CaCo<sub>4</sub>As<sub>2</sub> (001) [P4<sub>2</sub>/mnm], 9.0 Å thick layer / HISS (remark: doubtful: it includes the strain energy of another functional's geometry) / surface energy: 0.67 J/m2
Sc<sub>5</sub>BiSe<sub>4</sub> (001) [Immm], 9.7 Å thick layer / HSE (remark: doubtful: it includes the strain energy of another functional's geometry) / surface energy: 0.84 J/m2
FrLiPo (100) [P4/nmm], 15.4 Å thick layer / HSE12s+SOC (remark: doubtful: it includes the strain energy of another functional's geometry) / surface energy: 0.21 J/m2
SnNb<sub>2</sub>O<sub>6</sub> (001) [C2/c], 5.6 Å thick layer / r²SCAN (remark: doubtful: the cells may differ in a second way, such as a distortion that only some of them made, so their differences needn't come from the stated change) / surface energy: 0.48 J/m2
RhAl<sub>8</sub> (101) [I4/mmm], 10.7 Å thick layer / HSEsol (remark: doubtful: it includes the strain energy of another functional's geometry) / surface energy: 1.17 J/m2
Y<sub>3</sub>Au<sub>2</sub>Zn (110) [P4/mmm], 5.0 Å thick layer / GGA-PBEsol / surface energy: 1.15 J/m2
MnFe<sub>3</sub>PtPd (110) [Pmm2], 6.4 Å thick layer / r²SCAN / surface energy: 1.81 J/m2
Nb3Ru4Al [P4/mmm], (110) surface, 4.3 Å film / HISS (remark: doubtful: it includes the strain energy of another functional's geometry) / surface energy: 2.53 J/m2
TiCo<sub>3</sub> (0001) [R-3m], 6.1 Å thick layer / BEEF-vdW (remark: doubtful: it includes the strain energy of another functional's geometry) / surface energy: 2.25 J/m2
CaScZnGa (110) [F-43m], 7.3 Å thick layer / r²SCAN / surface energy: 0.97 J/m2
CsNa2TaS4 [I-42m], (100) surface, 3.6 Å film / r²SCAN+SOC (remark: doubtful: it includes the strain energy of another functional's geometry) / surface energy: 0.28 J/m2
MgHg<sub>2</sub>Zn<sub>2</sub>Te<sub>5</sub> (100) [I-4m2], 6.7 Å thick layer / PBEsol+D3 (remark: doubtful: it includes the strain energy of another functional's geometry) / surface energy: 0.46 J/m2
Ru3Co2 [P-3m1], (10-10) surface, 6.8 Å film / HSE (remark: doubtful: it includes the strain energy of another functional's geometry) / surface energy: 2.27 J/m2
MgCdZnS3 [P63mc], (10-10) surface, 6.9 Å film / HSE / surface energy: 0.71 J/m2
ordered ZrIn<sub>0.5</sub>Al<sub>0.5</sub> (100) [I-4m2], 4.1 Å thick layer / HSE (remark: doubtful: it includes the strain energy of another functional's geometry) / surface energy: 1.65 J/m2
beta-PbO2 [P42/mnm], (001) surface, 3.4 Å film / GGA-PBEsol / surface energy: 0.82 J/m2
NaO (010) [Immm], 4.8 Å thick layer / HSE / surface energy: 0.44 J/m2
FeZn<sub>2</sub> (001) [Cmcm], 8.4 Å thick layer / HSE (remark: doubtful: it includes the strain energy of another functional's geometry) / surface energy: 1.17 J/m2
RbAlS<sub>2</sub> (110) [Ama2], 5.2 Å thick layer / HSE12+SOC (remark: doubtful: it includes the strain energy of another functional's geometry) / surface energy: 0.50 J/m2
Sr3Co2O4Cl2 [I4/mmm], (101) surface, 3.8 Å film / MACE-MPA-0 (machine-learned potential) / surface energy: 0.64 J/m2
ScZr<sub>3</sub>Cu<sub>4</sub> (110) [P4/mmm], 6.8 Å thick layer / optB88-vdW (remark: doubtful: it includes the strain energy of another functional's geometry) / surface energy: 1.65 J/m2
Hf6Zr2N [Fm-3m], (111) surface, 20.6 Å film / vdW-DF3-opt2 (remark: doubtful: it includes the strain energy of another functional's geometry) / surface energy: 1.92 J/m2
LaBi2Sb2 [Cmcm], (001) surface, 4.7 Å film / r²SCAN (remark: doubtful: it includes the strain energy of another functional's geometry) / surface energy: 0.46 J/m2
Hf<sub>2</sub>TiNbN<sub>4</sub> (100) [I-4m2], 11.0 Å thick layer / r²SCAN+SOC (remark: doubtful: it includes the strain energy of another functional's geometry) / surface energy: 1.48 J/m2